Crystal	Space group	Functional	Result
Ba4SiAs4	P-43n	r²SCAN+rVV10 shifted to the HSE06 gap	refractive index in the long-wavelength limit 2.91; ε_inf 8.45; n at 589 nm 3.56; direct absorption onset at α = 1 μm⁻¹ 1.64 eV; calculated absorption edge offset above E_g 0.04 eV; direct absorption onset at α = 10 μm⁻¹ 1.95 eV
C3H6N8O3	P21/c	r²SCAN+rVV10 shifted to the HSE06 gap	refractive index in the long-wavelength limit 1.80; ε_inf 3.24; n at 589 nm 1.85; long-wavelength refractive-index anisotropy 0.452; Δn at 589 nm 0.521; V-number 20
HgPbI2	R3m	r²SCAN shifted to the HSE06 gap+SOC	refractive index in the long-wavelength limit 2.63; ε_inf 6.92; n at 589 nm 3.10; long-wavelength refractive-index anisotropy 0.075; Δn at 589 nm 0.155; direct absorption onset at α = 1 μm⁻¹ 1.68 eV
CsMn3O6	C2	r²SCAN+U shifted to the HSE06 gap	refractive index in the long-wavelength limit 2.04; ε_inf 4.14; n at 589 nm 2.12; long-wavelength refractive-index anisotropy 0.335; Δn at 589 nm 0.399; direct absorption onset at α = 1 μm⁻¹ 2.69 eV
TcAgKBr6	P-31c	r²SCAN+rVV10 shifted to the HSE06 gap	refractive index in the long-wavelength limit 2.08; ε_inf 4.33; n at 589 nm 2.38; long-wavelength refractive-index anisotropy 0.081; Δn at 589 nm 0.282; direct absorption onset at α = 1 μm⁻¹ 2.23 eV
V4MnNiO12	C2	r²SCAN+U shifted to the HSE06 gap	refractive index in the long-wavelength limit 2.16; ε_inf 4.66; n at 589 nm 2.29; long-wavelength refractive-index anisotropy 0.160; Δn at 589 nm 0.221; direct absorption onset at α = 1 μm⁻¹ 2.75 eV
ScBiTeO6	P-31c	r²SCAN shifted to the HSE06 gap	refractive index in the long-wavelength limit 2.10; ε_inf 4.42; n at 589 nm 2.16; long-wavelength refractive-index anisotropy 0.044; Δn at 589 nm 0.042; V-number 24
SnSrF6	R-3	r²SCAN shifted to the HSE06 gap	refractive index in the long-wavelength limit 1.35; ε_inf 1.82; n at 589 nm 1.35; long-wavelength refractive-index anisotropy 0.000; Δn at 589 nm 0.000; V-number 92
marinite Li2FeS2O8	-	r²SCAN+U shifted to the HSE06 gap	refractive index in the long-wavelength limit 1.60; ε_inf 2.57; n at 589 nm 1.62; long-wavelength refractive-index anisotropy 0.008; Δn at 589 nm 0.008; V-number 66
C8H20Ga2O2	P-1	r²SCAN+rVV10 shifted to the HSE06 gap	refractive index in the long-wavelength limit 1.58; ε_inf 2.51; n at 589 nm 1.60; long-wavelength refractive-index anisotropy 0.051; Δn at 589 nm 0.056; V-number 51
Hf3PbNa2O8	R3m	r²SCAN shifted to the HSE06 gap+SOC	refractive index in the long-wavelength limit 1.95; ε_inf 3.79; n at 589 nm 1.99; long-wavelength refractive-index anisotropy 0.111; Δn at 589 nm 0.119; V-number 29
RbAu	Pm-3m	r²SCAN shifted to the HSE06 gap+SOC	refractive index in the long-wavelength limit 2.58; ε_inf 6.66; n at 589 nm 3.27; direct absorption onset at α = 1 μm⁻¹ 1.51 eV; calculated absorption edge offset above E_g 1.24 eV; direct absorption onset at α = 10 μm⁻¹ 2.04 eV